Calculated properties

scalar-relativistic r2SCAN predicts that a pair of neutral Tc and Pt atoms in vacuum (lowest potential curve found, separated-atom asymptote set to zero) (remark: not checked against measurements) has an interaction energy at a separation of 0.9 Å of 409.2 eV and an interaction energy at a separation of 1 Å of 246.3 eV.
scalar-relativistic CCSD(T) gives an isolated pair of neutral C and Sn atoms (lowest electronic state found, relative to the separate atoms) (remark: not checked against measurements) an interaction energy at a separation of 0.45 Å of 863.5 eV, an interaction energy at a separation of 0.5 Å of 644.5 eV, an interaction energy at a separation of 0.6 Å of 362.5 eV, an interaction energy at a separation of 0.7 Å of 209.9 eV, an interaction energy at a separation of 0.8 Å of 126.3 eV and an interaction energy at a separation of 0.9 Å of 78.24 eV.
scalar-relativistic PBE0 predicts that a pair of neutral Al and Nb atoms in vacuum (lowest potential curve found, separated-atom asymptote set to zero) (remark: not checked against measurements) has an interaction energy at a separation of 1.8 Å of 2.674 eV, an interaction energy at a separation of 2 Å of 0.208 eV, an interaction energy at a separation of 2.2 Å of -1.308 eV and an interaction energy at a separation of 2.4 Å of -1.912 eV.
scalar-relativistic MP2 predicts that a pair of neutral Al and Tl atoms in vacuum (lowest potential curve found, separated-atom asymptote set to zero) (remark: not checked against measurements; lacks spin-orbit coupling, which matters here) has an interaction energy at a separation of 1 Å of 134.2 eV, an interaction energy at a separation of 1.1 Å of 85.91 eV, an interaction energy at a separation of 1.2 Å of 55.95 eV, an interaction energy at a separation of 1.3 Å of 36.96 eV, an interaction energy at a separation of 1.4 Å of 24.61 eV and an interaction energy at a separation of 1.5 Å of 16.39 eV.